Simulation summary

VZnAgS2O2 in C2 | PBEsol+DMFT | largest paramagnetic-state d-shell local moment at long times: 0.000 Bohr magnetons | maximum short-time (τ = 0) d-shell moment: 1.584 Bohr magnetons
RuPtGa2 in P4/mmm | PBEsol+DMFT | largest paramagnetic-state d-shell local moment at long times: 0.095 Bohr magnetons | maximum short-time (τ = 0) d-shell moment: 1.440 Bohr magnetons | quasi-particle mass in units of the bare band mass: 1.109
MnVCs2F6 in Fm-3m | PBEsol+DMFT | largest paramagnetic-state d-shell local moment at long times: 4.930 Bohr magnetons | maximum short-time (τ = 0) d-shell moment: 4.937 Bohr magnetons
CoHfP in P-6m2 | PBEsol+DMFT | largest paramagnetic-state d-shell local moment at long times: 0.140 Bohr magnetons | maximum short-time (τ = 0) d-shell moment: 1.358 Bohr magnetons | quasi-particle mass in units of the bare band mass: 1.243
Ni4ZrMg in F-43m | PBEsol+DMFT | largest paramagnetic-state d-shell local moment at long times: 0.069 Bohr magnetons | maximum short-time (τ = 0) d-shell moment: 1.003 Bohr magnetons | quasi-particle mass in units of the bare band mass: 1.363
MoCrLa2O8 in C2, +3% uniaxial strain along [001] | PBEsol+DMFT | largest paramagnetic-state d-shell local moment at long times: 1.844 Bohr magnetons | maximum short-time (τ = 0) d-shell moment: 2.237 Bohr magnetons
NiFe3B2 in Fmm2 | PBEsol+DMFT | largest paramagnetic-state d-shell local moment at long times: 1.414 Bohr magnetons | maximum short-time (τ = 0) d-shell moment: 2.139 Bohr magnetons | quasi-particle mass in units of the bare band mass: 2.621
GaPdRuZr in I-4m2 | PBEsol+DMFT | largest paramagnetic-state d-shell local moment at long times: 0.060 Bohr magnetons | maximum short-time (τ = 0) d-shell moment: 1.460 Bohr magnetons | quasi-particle mass in units of the bare band mass: 1.059
Ta2ZrMoSi2 in Fmm2 | PBEsol+DMFT | largest paramagnetic-state d-shell local moment at long times: 0.148 Bohr magnetons | maximum short-time (τ = 0) d-shell moment: 1.776 Bohr magnetons | quasi-particle mass in units of the bare band mass: 1.050
Zn2NiSc3 in P4/mmm | PBEsol+DMFT | largest paramagnetic-state d-shell local moment at long times: 0.045 Bohr magnetons | maximum short-time (τ = 0) d-shell moment: 1.020 Bohr magnetons | quasi-particle mass in units of the bare band mass: 1.045
Ti2MnIr2CuGa2 in P-4m2 | PBEsol+DMFT | largest paramagnetic-state d-shell local moment at long times: 0.282 Bohr magnetons | maximum short-time (τ = 0) d-shell moment: 1.921 Bohr magnetons | quasi-particle mass in units of the bare band mass: 1.177
FeCo2InGa3 in C2/m | PBEsol+DMFT | largest paramagnetic-state d-shell local moment at long times: 0.564 Bohr magnetons | maximum short-time (τ = 0) d-shell moment: 1.848 Bohr magnetons | quasi-particle mass in units of the bare band mass: 1.666